## aqueous oxidation of the Si-As bond of SiH2(OH)-AsH2 (a cluster model of arsenic-doped silicon) by H2O2 with F⁻, microsolvated with 3 more H2O, 1 mol/L etchant, pre-formed etchant complex, alternative route, oxidation in several steps
LC-ωPBE-D3(BJ)/SMD//B3LYP-D4 results
remark: this method missed its lab check
Gibbs energy barrier at 25 °C (largest rise from the reactants or any minimum reached first): 88.1 kJ/mol

## breaking of the In-O bond in a cluster model of In₂O₃, InCl₂(H₂O)-OIn(OH)₂(H₂O), by aqueous H₂O₂ along a pathway that preserves the latter's O-O bond, microsolvated by 3 additional H2O, etchant at 1 M, associative route (new group binds the metal first), not the lowest identified
ωB97M-V/C-PCM//B3LYP-D4 results
remark: this method missed its lab check; the metal has fewer neighbors than in many solids, so may react far more easily than its film; the metal may hold too few waters; ωB97M-V's barriers on metals are below measured ones; forms with a further bridge, which can be much lower, were left out
Gibbs energy barrier at 25 °C (largest rise from the reactants or any minimum reached first): 41.8 kJ/mol

## the aqueous cleavage of the Hf-O bond of Hf(OH)3-OAl(OH)2(H2O) (a cluster model of doped or mixed HfO2) by H2O2 (keeping its O-O bond), 3 further explicit waters, etchant at 1 mol/L, an alternative to the lowest path found, a path on which the metal first binds the new group
LC-ωPBE-D3(BJ)/SMD//B3LYP-D4 results
remark: this method missed its lab check; the metal has fewer neighbors than in many solids, so may react far more easily than its film; the metal may hold too few waters; ωB97M-V's barriers on metals are below measured ones; forms with a further bridge, which can be much lower, were left out
Gibbs energy barrier at 25 °C (largest rise from the reactants or any minimum reached first): 55.6 kJ/mol

## aqueous etch step in which HF₂⁻ breaks the Si-N bond of Si(NH₂)₂-NH in silicon nitride modeled as the ring cluster Si(NH₂)₂NH(SiH₂NH)₃, extra explicit waters: 3, etchant: 1 M, mechanism: associative
ωB97M-V/C-PCM//B3LYP-D4 results
remark: this method missed its lab check; probably overstates the barrier, as another protonated group would leave first; ωB97M-V's Si-N barriers are far below those from measured etch rates
Gibbs energy barrier at 25 °C (largest rise from the reactants or any minimum reached first): 66.3 kJ/mol
log10 of the Eyring rate per bond in s⁻¹ (25 °C, 1 mol/L of etchant): 1.2

## Zr–O bond cleavage in Zr(OH)₃-OZr(OH)₃ (a cluster model of ZrO₂) by HF₂⁻ in aqueous solution, 4 added explicit waters, c(etchant) = 1 mol/L, via initial addition of the new group to the metal
ωB97M-V/SMD//B3LYP-D4 results
remark: this method missed its lab check; the metal has fewer neighbors than in many solids, so may react far more easily than its film; the metal may hold too few waters; ωB97M-V's barriers on metals are below measured ones; forms with a further bridge, which can be much lower, were left out
Gibbs energy barrier at 25 °C (largest rise from the reactants or any minimum reached first): 57.6 kJ/mol
log10 of the Eyring rate per bond in s⁻¹ (25 °C, 1 mol/L of etchant): 2.7

## Si-Si bond rupture of SiF₂-Si under attack by HF₂⁻ (with NH₄⁺) in aqueous solution, on an edge of a ten-atom cage of silicon with H caps, as on a (100) face (cluster model), 3 more waters included explicitly, 1 mol dm⁻³ etchant with its components already associated, proceeds associatively, not by the lowest path found
ωB97M-V/C-PCM//B3LYP-D4 results
remark: this method missed its lab check; rough, as a constrained structure stands in for a saddle
Gibbs energy barrier at 25 °C (largest rise from the reactants or any minimum reached first): 54.1 kJ/mol

## reaction of HF with Ge(OH)₃–OSiH₃ (model compound for oxidized SiGe) that cleaves the Ge–O linkage in aqueous solution, no explicit water beyond the model, etchant concentration 1 mol·L⁻¹, associative mechanism
r²SCAN-D4/SMD//B3LYP-D4 results
remark: this method missed its lab check
Gibbs energy barrier at 25 °C (largest rise from the reactants or any minimum reached first): 71.9 kJ/mol
log10 of the Eyring rate per bond in s⁻¹ (25 °C, 1 mol/L of etchant): 0.2

## Si–N bond-breaking reaction of Si(NH₂)F₂-NHSiH₃ (a cluster representing silicon nitride) with F⁻ and NH₄⁺ in water, with 3 extra water molecules treated explicitly, 1 mol L⁻¹ preassembled etchant, via an associative pathway
PBE0-D3(BJ)/SMD//B3LYP-D4 results
remark: this method missed its lab check; probably overstates the barrier, as another protonated group would leave first; ωB97M-V's Si-N barriers are far below those from measured etch rates
Gibbs energy barrier at 25 °C (largest rise from the reactants or any minimum reached first): 32.9 kJ/mol
log10 of the Eyring rate per bond in s⁻¹ (25 °C, 1 mol/L of preassociated etchant): 7.0